Calculations on an O atom (bonded to 2 Ga and 1 Zn; 1.89 Å from the defect) at interstitial H (charge -1; as a hydroxyl; nearest metals Zn at 2.4 Å, Ga at 2.4 Å, Ga at 2.6 Å, Ga at 2.8 Å and Zn at 3.1 Å) in a-InGaZnO (In:Ga:Zn = 1:3:6) with DFT-r2SCAN (remark: such values missed their lab check; a learned potential made the glass; metals trap two of the electrons, and in HSE06 such forms are almost never as stable as charge +1; the sign means little, as η is near 1) yield a ¹⁷O QCC (C_Q) of -3.94 MHz and an electric-field-gradient (EFG) asymmetry η of 0.93. With TASK, we obtain for a single aluminum vacancy near the interface of fully strained Al₀.₂₅Ga₀.₇₅N on (0001)-oriented GaN (Al₀.₂₅Ga₀.₇₅N side of interface 2, which is the N-polar (000-1) face of GaN, 6.1 Å in, 4 N nearest neighbours) (remark: one site in one model; one charge is only metastable; the defect moves or rebonds away from this site; a broken-symmetry spin state; the same calculation in HSE06 missed its lab check) an E(+2/+1) − E_V, with E_V of GaN of -0.38 eV. With PBEsol on r²SCAN geometries, we obtain for diffusion of interstitial silver in orthorhombic rhodium monosilicide (space group Pnma, orthorhombic) (lattice constants ordered as b < a < c) (remark: not checked against measurements) a migration energy along [010] of 0.74 eV, a barrier to migration parallel to the (100) plane of 1.38 eV, a migration barrier in all three dimensions of 1.62 eV, a formation energy of the highest transition state for Ag migration, referenced to bulk Ag of 4.83 eV, a ΔE (true interstitial − most stable form, on a host atom's site) of 0.74 eV and a migration barrier for purely interstitial diffusion, without occupying a host lattice site of 2.07 eV. With DD-PBE0 on r²SCAN geometries, we obtain for a single Mg interstitial in amorphous SiOₓ, x = 1.75 (E_F = E_CBM − E_g/2) (remark: not checked against measurements; the glass is a bond-switching model; no lower charge was tried) a ground-state charge state of 2 e. Calculations on the reaction H2O(g) → OH* + H* (dissociative adsorption) at the two atoms of one dimer (bare C and bare C) on 2×1-reconstructed diamond(001) surface, otherwise fully H-terminated (1.01 nm² surface cell) with ωB97M-V//r²SCAN+rVV10 (remark: r2SCAN+rVV10 missed its lab check on barriers) yield an activation barrier from the adsorbed state of 1.00 eV, a saddle-point energy relative to the separated reactants of 0.69 eV and a reverse reaction barrier of 3.80 eV. Calculations on polar orthorhombic (Pca21) Hf₀.₅Zr₀.₅O₂ with La on 12.5% of the cation sites and Mo on 6.25% of the cation sites (zero stress, single Hf₁₃Zr₁₃La₄Mo₂O₆₄ SQS, lowest-energy unconstrained switching path found, 32 f.u. reversed) with r²SCAN+rVV10 yield a cell volume per cation at the saddle point of 35.45 Å3 and a calculated band gap E_g (at the transition state) of 2.2 eV. With DFT-r2SCAN, we obtain for oxygen vacancy near the a-HfO₂/a-In₂O₃ interface (layer: amorphous HfO₂, distance from interface 1: 4.1 Å, bonded atoms: 4 Hf) (remark: one site in one model; one charge is only metastable; the defect moves or rebonds away from this site; a lower structure may be missing; the same calculation in HSE06 missed its lab check) an ε(+2/0) − E_VBM, a-In₂O₃ of 3.37 eV. With DFT-r2SCAN, we obtain for yttrium-site cadmium (Cd_Y) in rhombohedral yttrium oxide fluoride (space group R-3m, rhombohedral) (remark: this charge state isn't settled) a Bader charge of the Cd atom in charge state +2 of 1.43 e. With optB86b-vdW on r²SCAN geometries, we obtain for dissolved Zn in TaN (space group P-62m) (rich limits set by the pure elements or spontaneous vacancies, ignoring other compounds) (remark: not checked against measurements; may not be converged with the cell's size; this route is in doubt) an equilibrium activation energy for diffusion by the interstitial mechanism, relative to its most stable site (Ta-rich limit) of 7.17 eV and an equilibrium activation energy for diffusion by the interstitial mechanism, relative to its most stable site (N-rich limit) of 9.85 eV. Calculations on a •O≡Hf3 center near the interface of a-HfO₂ with single-layer WS₂ (1.8 Å into the amorphous HfO2 from interface 1, total charge 0, reaction: O-H + H′2 → O-H′ + HH′) with RPBE + transition-state theory with a kT/h prefactor (remark: one path at one site in one model; an end point may not be fully relaxed; more than one step, with one saddle converged; not checked against measurements) yield a log10 of the zero-point-energy-corrected forward reaction frequency in Hz (s⁻¹) at 125 °C of -0.3 and a log10 of the zero-point-energy-corrected forward reaction frequency in Hz (s⁻¹) at 400 °C of 5.3. With ωB97M-V/C-PCM//B3LYP-D4, we obtain for the aqueous cleavage of the Si-Sb bond of SiH2(OH)-SbH2 (a cluster model of antimony-doped silicon) by acid hydrolysis with H3O⁺ (explicit solvation by 3 further H2O, 1 mol dm⁻³ etchant, by an associative mechanism) (remark: this method missed its lab check; probably too high, as the hydronium must stay beside the bond) an activation free energy at 25 °C (largest rise from the reactants or any earlier minimum) of 125.9 kJ mol⁻¹ and a base-10 logarithm of the per-bond Eyring rate in s⁻¹ at 25 °C and an etchant concentration of 1 mol L⁻¹ of -9.3. With r²SCAN ΔSCF on r²SCAN+rVV10 geometries, we obtain for an F atom (bonded to Si of the surface; one of 3 alike) of reacted ClF3 (split into Cl (on Si) and 3 × F (on Si)) on bare Si(100) p(2×2) surface with tilted dimers (coverage 0.85 × 10¹⁴ cm⁻²) (remark: not checked against measurements; other products may be lower) a F 1s BE shift from the 3-atom average of F bonded to Cl in gas-phase ClF₃ of -2.64 eV, an initial-state contribution to the F 1s core-level shift relative to F bonded to Cl in gaseous ClF₃, a mean over 3 such atoms of -1.19 eV and a CLS_FS of F 1s with respect to F bonded to Cl in gaseous ClF₃, a mean over 3 such atoms of -1.45 eV. Calculations on an In atom (bonded to 6 O at 2.12 to 2.32 Å) in a-InGaZnO (In:Ga:Zn = 3:1:1) (defect-free, melt-quenched sample 5) with HSE06 on r²SCAN geometries (remark: such values missed their lab check, which had only other elements; a learned potential made the glass) yield a C_Q(¹¹⁵In) of 132 MHz. With DFT-r2SCAN, we obtain for In on Ta's site in amorphous Ni50Ta50 (mean over sites) (remark: a learned potential made the glass) a q_Bader(In) of -0.12 e, a volume assigned to indium by Bader partitioning of the charge density of 17.0 Å3, an on-site magnetic moment of In of 0 Bohr magnetons and a distance between In and the closest atom of 2.50 Å. Calculations on CH₃CH₂I on Rh(111) at an initial Cp coverage of 1.9 nm⁻² (surface cell area 1.57 nm²) with RPBE//rev-vdW-DF2 (remark: the same calculation in rev-vdW-DF2 missed its lab check on clean surfaces; the clean surface's cell may differ in width) yield a change in adsorbate binding energy from the clean surface (positive = weakened, negative = strengthened) of 0.45 eV. Calculations on a silicon-on-nitrogen antisite adjacent to silicon-site aluminum (Si_N–Al_Si) in beta-trisilicon tetranitride (lowest-energy configuration for each charge state) with DFT-HSE06 (remark: not checked against measurements) yield a lowest eigenvalue of the elastic dipole tensor in charge state +2, with the Fermi level at the VBM (positive for lattice expansion) of 1.6 eV, a middle of the three eigenvalues of the elastic dipole P, charge state q = +2, Fermi level pinned at the VBM, P > 0 for expansion of 9.0 eV and a largest principal elastic dipole component, q = +2, Fermi level referenced to and set at the VBM (positive sign for lattice dilation) of 33.9 eV. Calculations on a Ga dangling bond (backed by three N) with Mg in place of the Ga near the interface of Al2O3 on Al0.25Ga0.75N(0001) (0.8 Å into the Al₀.₂₅Ga₀.₇₅N from its (0001) gallium-face interface with Al₂O₃ (interface 1)) with DFT-r2SCAN (remark: one site in one model; shallow levels aren't counted) yield a stable charge from the valence band maximum to the conduction band minimum of Al₀.₂₅Ga₀.₇₅N of 0.00 e. With RPBE, we obtain for Cu at the coincidence interface of Ir(111) with O-terminated α-quartz SiO2(0001) (one solute atom per 0.83 nm², matched at 13:4 surface cells, rotated by 13.9°, SiO2 strained by -0.4% and -0.4%) (remark: the same calculation in r2SCAN missed its lab check; an idealized interface, with no sites tried inside the SiO2; the partner has distorted; may depend strongly on the coverage; the fracture surfaces are metastable; the bare oxygen-rich face may have a lower form) a Rice-Wang change in work of separation per solute atom, solute on the Ir fracture surface (negative if embrittling) of 0.31 eV. Calculations on O at the coincidence interface of Rh(111) with N-terminated WC-type TaN(0001) (most stable interstitial site, one solute atom per 1.00 nm², matched at 16:13 surface cells, rotated by 13.9°, TaN strained by 1.5% and 1.5%) with DFT-r2SCAN (remark: not checked against measurements; an idealized interface, with no sites tried inside the TaN) yield a segregation energy from interstitial solution in bulk rhodium (negative when the solute is bound) of -0.45 eV. With CCSD(T)//ωB97X-D3(BJ), we obtain for gaseous Ge(iPr)Cl3 (name: trichloro(isopropyl)germane) (remark: not checked against measurements) an IE_v of 10.79 eV, an IE_ad of 9.90 eV, an adiabatic electron affinity (AEA) of 1.13 eV and an anion VDE of 2.96 eV. With HSE06 on r²SCAN geometries, we obtain for a primary Ga recoil in cubic gallium monophosphide (space group F-43m, cubic) (E_PKA = 14.3 eV, one run, T = 0 K, 144 atoms, CN = 4 (P), initial velocity ≈3° off [110] and 38° off the PKA→bonded neighbor vector, impact parameter b = 0.2 Å to Ga 3.9 Å ahead) (remark: not checked against measurements) a stored energy of the relaxed damage of 6.54 eV. Calculations on an O atom (bonded to 2 Si at 1.62 to 1.66 Å with an angle of 130°; 3.3 Å from the defect's centre; 0.8 Å into the amorphous SiO2 from the interface) at a Si dangling bond (backed by three Si) (charge 0; spin moment 1 μB; 0.9 Å into the Si from the interface) in a stack of SiO₂/Si(001) under 1.5% biaxial compressive strain with DFT-HSE06 (remark: one small model of the interface) yield a q_IAO(O) in the ground state of -0.89 e. With r²SCAN on HSE06 geometries, we obtain for an oxygen vacancy adjacent to aluminum-site magnesium (V_O–Mg_Al) in theta-aluminum(III) oxide (charge 0, spin 1/2, on the O site with 3 Al at a mean 1.83 Å and the Al site with 6 O at a mean 1.93 Å, about C1 symmetry, nucleus: Al with 3 O at 1.74 to 1.78 Å, with the most spin) (remark: this charge is never the stable one) an aluminum-27 nuclear quadrupole coupling eQV_zz/h of 7.60 MHz and a ∫(ρ↑ − ρ↓) dV over the atom's Voronoi cell of 0.455 electrons. With r²SCAN+rVV10, we obtain for a chromium adatom on palladium (100) (remark: this method missed its lab check on barriers; the slab's magnetism may be an artefact) a ΔE_hop, easy direction of 0.688 eV and an exchange-mechanism migration barrier of the adatom at the surface of 0.663 eV.